Calculated properties

Within DFT (r2SCAN), Ga on Zr's site next to Ge on Zr's site in monoclinic ZrO2 (space group P21/c) (charge -3) (remark: such values missed their lab check) is found to have a ΔE_B(O 1s) w.r.t. perfect bulk (initial-state approx., 1 atom, 1.3 Å from defect center) of -0.93 eV, a ΔE_B(O 1s) w.r.t. perfect bulk (initial-state approx., 1 atom, 2.0 Å from defect center) of -0.50 eV, a ΔE_B(O 1s) w.r.t. perfect bulk (initial-state approx., 1 atom, 2.3 Å from defect center) of -0.33 eV, a ΔE_B(O 1s) w.r.t. perfect bulk (initial-state approx., 1 atom, 2.4 Å from defect center) of -0.37 eV, a ΔE_B(O 1s) w.r.t. perfect bulk (initial-state approx., 1 atom, 2.9 Å from defect center) of -0.68 eV and an O 1s binding energy shift from the defect-free crystal in the initial-state approximation, for one atom 3.1 Å from the defect centre (lower value of 2 site types at this distance) of -0.99 eV. The (F_O–Y_Hf) defect complex in ordered Hf0.5Zr0.5O2 (space group Pc) (polar orthorhombic polymorph, (001) planes occupied alternately by hafnium and zirconium, defect of net charge 0 at the oxygen position 2.04 to 2.13 Å from 2 Hf and 2.17 Å from 1 Zr) was studied in DFT (r2SCAN) (remark: such values missed their lab check), where its O 1s binding energy shift from the defect-free crystal in the initial-state approximation, for one atom 3.1 Å from the defect centre (lower value of 2 site types at this distance) equals 0.01 eV, its initial-state ΔE_B(O 1s) w.r.t. perfect crystal (one atom at r = 3.1 Å from defect center, higher-valued of 2 site types at this r) equals 0.07 eV, its O 1s binding energy shift from the defect-free crystal in the initial-state approximation, for one atom 3.3 Å from the defect centre (lower value of 2 site types at this distance) equals -0.14 eV, its initial-state ΔE_B(O 1s) w.r.t. perfect crystal (one atom at r = 3.3 Å from defect center, higher-valued of 2 site types at this r) equals 0.06 eV, its ΔE_B(O 1s) w.r.t. perfect bulk (initial-state approx., 1 atom, 3.4 Å from defect center) equals 0.02 eV and its ΔE_B(O 1s) w.r.t. perfect bulk (initial-state approx., 1 atom, 3.5 Å from defect center) equals 0.06 eV. The (Zr_Hf–Cu_i) defect complex in monoclinic HfO2 (space group P2_1/c) (defect charge of +1) was studied in DFT (r2SCAN) (remark: such values missed their lab check), where its ΔE_B(O 1s) w.r.t. perfect bulk (initial-state approx., 1 atom, 3.0 Å from defect center) equals 0.34 eV, its ΔE_B(O 1s) w.r.t. perfect bulk (initial-state approx., 1 atom, 3.1 Å from defect center) equals 0.28 eV, its ΔE_B(O 1s) w.r.t. perfect bulk (initial-state approx., 1 atom, 3.2 Å from defect center) equals 0.27 eV, its ΔE_B(O 1s) w.r.t. perfect bulk (initial-state approx., 1 atom, 3.6 Å from defect center) equals 0.15 eV and its ΔE_B(O 1s) w.r.t. perfect bulk (initial-state approx., 1 atom, 3.8 Å from defect center) equals 0.31 eV. Within DFT (r2SCAN), the (V_O–V_O) defect complex in alpha-BeO (defect charge of -2) (remark: such values missed their lab check) is found to have an initial-state O 1s core-level binding energy shift relative to the pristine crystal, averaged over 2 atoms at 2.3 Å from the defect center (lower value of 2 inequivalent site types at that distance) of -1.42 eV, an initial-state O 1s core-level binding energy shift relative to the pristine crystal, averaged over 2 atoms at 2.3 Å from the defect center (higher value of 2 inequivalent site types at that distance) of -1.15 eV, an initial-state chemical shift of the O 1s binding energy with respect to the defect-free host, averaged over 2 atoms located 3.0 Å from the center of the defect of -0.94 eV, an initial-state O 1s core-level binding energy shift relative to the pristine crystal, averaged over 2 atoms at 3.5 Å from the defect center (lower value of 2 inequivalent site types at that distance) of -0.95 eV, an initial-state O 1s core-level binding energy shift relative to the pristine crystal, averaged over 2 atoms at 3.5 Å from the defect center (higher value of 2 inequivalent site types at that distance) of -0.81 eV and a ΔE_B(O 1s) w.r.t. perfect bulk (initial-state approx., 1 atom, 3.6 Å from defect center) of -2.36 eV. The (Zr_La–H_i) defect complex in hexagonal La2O3 (defect charge 0, O site with CN = 4, host d(O–La) = 2.37–2.45 Å) was studied in DFT (r2SCAN) (remark: such values missed their lab check), where its ΔE_B(O 1s) w.r.t. perfect bulk (initial-state approx., 1 atom, 4.4 Å from defect center) equals 0.34 eV. The (Al_Mg–Na_Mg) defect complex in MgO (defect charge of 0) was studied in DFT (r2SCAN) (remark: such values missed their lab check), where its initial-state chemical shift of the O 1s binding energy with respect to the defect-free host, averaged over 2 atoms located 1.5 Å from the center of the defect equals 0.00 eV, its initial-state chemical shift of the O 1s binding energy with respect to the defect-free host, averaged over 2 atoms located 2.5 Å from the center of the defect equals 0.45 eV, its initial-state chemical shift of the O 1s binding energy with respect to the defect-free host, averaged over 2 atoms located 2.7 Å from the center of the defect equals -0.53 eV, its initial-state chemical shift of the O 1s binding energy with respect to the defect-free host, averaged over 2 atoms located 3.2 Å from the center of the defect equals 0.39 eV and its initial-state chemical shift of the O 1s binding energy with respect to the defect-free host, averaged over 2 atoms located 3.4 Å from the center of the defect equals -0.51 eV.